Calculated properties

Calculations on Tl₁₈MgNa₁₄K₆ (Pm-3) with r²SCAN shifted to the HSE06 gap yield a direct absorption at 589 nm of 90 per μm and an efficiency of an ideal solar cell 0.5 μm thick by direct absorption of 2.3 %.

Calculations on Ba4SiP4 (P-43n) with r²SCAN+rVV10 shifted to the HSE06 gap yield a direct absorption at 589 nm of 12 per μm and an efficiency of an ideal solar cell 0.5 μm thick by direct absorption of 26.8 %.

Calculations on ThCa₆Te₈ (Fm-3m) with r²SCAN+rVV10 shifted to the HSE06 gap yield a direct absorption at 589 nm of 0.00 per μm and an efficiency of an ideal solar cell 0.5 μm thick by direct absorption of 11.1 %.

With r²SCAN shifted to the HSE06 gap, we obtain for strontium yttrium ruthenate (Sr₂YRuO₆) (Fm-3m) a direct absorption at 589 nm of 0.00 per μm and an efficiency of an ideal solar cell 0.5 μm thick by direct absorption of 5.0 %.

With r²SCAN+rVV10 shifted to the HSE06 gap, we obtain for RhTlRb₂Br₆ (Fm-3m) a direct absorption at 589 nm of 13 per μm and an efficiency of an ideal solar cell 0.5 μm thick by direct absorption of 23.3 %.

Calculations on OsRa₂O₆ (Fm-3m) with r²SCAN shifted to the HSE06 gap yield a direct absorption at 589 nm of 0.00 per μm and an efficiency of an ideal solar cell 0.5 μm thick by direct absorption of 10.5 %.

With r²SCAN+rVV10 shifted to the HSE06 gap, we obtain for PaAlBa₂S₆ (Fm-3m) a direct absorption at 589 nm of 0.00 per μm and an efficiency of an ideal solar cell 0.5 μm thick by direct absorption of 4.5 %.

Calculations on CaTe₂ (Pa-3) with r²SCAN+rVV10 shifted to the HSE06 gap yield a direct absorption at 589 nm of 0.00 per μm and an efficiency of an ideal solar cell 0.5 μm thick by direct absorption of 9.5 %.

With r²SCAN+U shifted to the HSE06 gap, we obtain for Tl2MnVF6 (Fm-3m) a direct absorption at 589 nm of 0.00 per μm and an efficiency of an ideal solar cell 0.5 μm thick by direct absorption of 3.4 %.

With r²SCAN+rVV10 shifted to the HSE06 gap, we obtain for cesium titanium bromide (Cs₂TiBr₆) (Fm-3m) a direct absorption at 589 nm of 0.00 per μm and an efficiency of an ideal solar cell 0.5 μm thick by direct absorption of 6.1 %.

Calculations on Fe₄PaP₁₂ (Im-3) with r²SCAN shifted to the HSE06 gap yield a direct absorption at 589 nm of 2.1 per μm and an efficiency of an ideal solar cell 0.5 μm thick by direct absorption of 26.4 %.

With r²SCAN+rVV10 shifted to the HSE06 gap, we obtain for EuNaCs₂Cl₆ double perovskite a direct absorption at 589 nm of 0.00 per μm and an efficiency of an ideal solar cell 0.5 μm thick by direct absorption of 9.7 %.

Calculations on ThRhSb (F-43m) with r²SCAN+rVV10 shifted to the HSE06 gap yield a direct absorption at 589 nm of 61 per μm and an efficiency of an ideal solar cell 0.5 μm thick by direct absorption of 19.1 %.

Calculations on Ba2InOsO6 (Fm-3m) with r²SCAN shifted to the HSE06 gap yield a direct absorption at 589 nm of 0.00 per μm and an efficiency of an ideal solar cell 0.5 μm thick by direct absorption of 5.2 %.

Calculations on BiAgFr₂I₆ (Fm-3m) with r²SCAN shifted to the HSE06 gap+SOC yield a direct absorption at 589 nm of 22 per μm and an efficiency of an ideal solar cell 0.5 μm thick by direct absorption of 13.6 %.

With r²SCAN+rVV10 shifted to the HSE06 gap, we obtain for KEuHgBi (F-43m) a direct absorption at 589 nm of 46 per μm and an efficiency of an ideal solar cell 0.5 μm thick by direct absorption of 27.0 %.

Calculations on InBiSrBaO₆ (F-43m) with r²SCAN shifted to the HSE06 gap yield a direct absorption at 589 nm of 5.4 per μm and an efficiency of an ideal solar cell 0.5 μm thick by direct absorption of 15.7 %.

Calculations on half-Heusler GaPtTa with r²SCAN shifted to the HSE06 gap yield a direct absorption at 589 nm of 14 per μm and an efficiency of an ideal solar cell 0.5 μm thick by direct absorption of 29.5 %.

Calculations on CrCo₃Se₄ (P-43m) with r²SCAN shifted to the HSE06 gap yield a direct absorption at 589 nm of 31 per μm and an efficiency of an ideal solar cell 0.5 μm thick by direct absorption of 25.2 %.

Calculations on LaCu3Fe4O12 (Im-3) with r²SCAN+U shifted to the HSE06 gap yield a direct absorption at 589 nm of 0.00 per μm and an efficiency of an ideal solar cell 0.5 μm thick by direct absorption of 19.7 %.

Calculations on GaIrMnTa (F-43m) with r²SCAN shifted to the HSE06 gap yield a direct absorption at 589 nm of 6.9 per μm and an efficiency of an ideal solar cell 0.5 μm thick by direct absorption of 9.2 %.

Calculations on SnSe2 (Fd-3m) with r²SCAN+rVV10 shifted to the HSE06 gap yield a direct absorption at 589 nm of 2.5 per μm and an efficiency of an ideal solar cell 0.5 μm thick by direct absorption of 14.9 %.

Calculations on Rb2NbCl6 (Fm-3m) with r²SCAN+rVV10 shifted to the HSE06 gap yield a direct absorption at 589 nm of 0.00 per μm and an efficiency of an ideal solar cell 0.5 μm thick by direct absorption of 8.6 %.

With r²SCAN shifted to the HSE06 gap, we obtain for BiRhHf (F-43m) a direct absorption at 589 nm of 14 per μm and an efficiency of an ideal solar cell 0.5 μm thick by direct absorption of 23.6 %.

With r²SCAN+rVV10 shifted to the HSE06 gap, we obtain for TlFrCl₃ (Fm-3m) a direct absorption at 589 nm of 0.00 per μm and an efficiency of an ideal solar cell 0.5 μm thick by direct absorption of 11.9 %.

Calculations on N₂H₈PtI₆ (Fm-3m) with r²SCAN+rVV10 shifted to the HSE06 gap yield a direct absorption at 589 nm of 12 per μm and an efficiency of an ideal solar cell 0.5 μm thick by direct absorption of 13.8 %.

Calculations on ZnCu₅O₈ (F-43m) with r²SCAN shifted to the HSE06 gap yield a direct absorption at 589 nm of 0.00 per μm and an efficiency of an ideal solar cell 0.5 μm thick by direct absorption of 15.7 %.

Calculations on Cd3MnSe4 (P-43m) with r²SCAN+rVV10 shifted to the HSE06 gap yield a direct absorption at 589 nm of 3.7 per μm and an efficiency of an ideal solar cell 0.5 μm thick by direct absorption of 24.3 %.

With r²SCAN shifted to the HSE06 gap, we obtain for NbNaCs₂F₆ (Fm-3m) a direct absorption at 589 nm of 0.00 per μm and an efficiency of an ideal solar cell 0.5 μm thick by direct absorption of 0.0 %.

Calculations on U₃PbRb₄S₁₂ (Im-3m) with r²SCAN shifted to the HSE06 gap+SOC yield a direct absorption at 589 nm of 27 per μm and an efficiency of an ideal solar cell 0.5 μm thick by direct absorption of 30.8 %.

With r²SCAN+rVV10 shifted to the HSE06 gap, we obtain for BaSrAuAs (F-43m) a direct absorption at 589 nm of 46 per μm and an efficiency of an ideal solar cell 0.5 μm thick by direct absorption of 19.1 %.

With r²SCAN shifted to the HSE06 gap+SOC, we obtain for AcNa₃O₃ (Pm-3m) a direct absorption at 589 nm of 1.4 per μm and an efficiency of an ideal solar cell 0.5 μm thick by direct absorption of 25.3 %.